According to r2SCAN, a Ga atom (bonded to 4 O; 2.95 Å from the defect) at interstitial H (charge -1; as a hydroxyl; nearest metals Zn at 2.5 Å, In at 2.7 Å, Ga at 2.9 Å, In at 3.0 Å and In at 3.0 Å) in a-InGaZnO4 obtained at a quenching rate of 270 K ps⁻¹ (remark: such values missed their lab check; a learned potential made the glass; it may ionize in a larger cell; metals trap two of the electrons, and in HSE06 such forms are almost never as stable as charge +1) has a quadrupole interaction constant C_Q of the ⁷¹Ga nucleus of 18.4 MHz and an electric field gradient asymmetry parameter of 0.42.